The (001) face of GaMg8 [I4/mmm, tetragonal] (8.8 Å film) was studied in r2SCAN+D3(BJ) (remark: doubtful), where its density of states within about 0.2 eV of the Fermi energy equals 0.484 states/eV per atom. Within r2SCAN, the (10-10) surface of Mg3PtAl3Ge2 [P-62m] (5.8 Å film) is found to have a density of states within about 0.2 eV of the Fermi energy of 0.310 states/eV per atom. Within r2SCAN, a Pb-for-Si substitution in FeSi [Pm-3m, cubic] (1 in 16) (remark: doubtful: the average over energy may be far from the value at the Fermi level itself, and can even change the other way) is found to have a density of states within about 0.4 eV of the Fermi energy of 0.480 states/eV per atom. Within HSE06, the (100) face of PdNb2 [Fmmm, orthorhombic] (7.2 Å film) (remark: doubtful: it includes the strain energy of another functional's geometry) is found to have a surface formation energy of 2.4 J/m2. Within r2SCAN, a Si-for-O substitution in 3R delafossite CuYO2 (3.12% Si) is found to have a total spin magnetic moment of the cell of 2 μB and a largest atomic spin magnetic moment of 0.342 μB. A (110) surface slab of Pd5Sc4Ca (about 9 Å thick (on the ordered crystal's own axes), with Sr for the outermost Ca) was studied in HSE06, where its work function equals 3.2 eV. Within r2SCAN+rVV10, the (11-20) surface of α-MoB2 [P6/mmm] (4.5 Å film) is found to have a density of states within about 0.2 eV of the Fermi energy of 0.557 states/eV per atom. Sb substituting for Sn in CrSnO2 [P63/mmc] (1 in 8) was studied in HSE06 (remark: doubtful: it includes the strain energy of another functional's geometry), where its substitution energy equals 0.4 eV. The (001) face of TiCaF6 [Fm-3m, cubic] (12.3 Å film) was studied in HSE12s, where its CBM depth below vacuum equals 4.1 eV. Within HSE06, CsF2 [I4/mmm] is found to have a calculated band-gap energy of 0.0 eV. RhIr4 [R-3m, rhombohedral] was studied in r2SCAN, where its volume equals 14 Å³ per atom. Within PBEsol, ScTiIr [P-62m] is found to have a volume of 18 Å³ per atom.